Simulation summary

Task: estimate the PET-OMat-S (machine-learned potential) result for Zr<sub>2</sub>CrTi<sub>2</sub>Mn (Cmcm, orthorhombic).
Answer: bulk modulus K 120 GPa

Q: What does MACE-MPA-0+D3(BJ) (machine-learned potential) give for Ir<sub>4</sub>Sb<sub>4</sub>Te<sub>3</sub>S (R3, rhombohedral)?
A: The bulk modulus K is 149 GPa.

Q: What does MACE-MPA-0 (machine-learned potential) give for La3IrPt (C2/m)?
A: The bulk modulus K is 54 GPa.

Q: What does EAM (force field) give for Fe3Pd2Pt2Ni2 (Cm)?
A: The bulk modulus K is 184 GPa.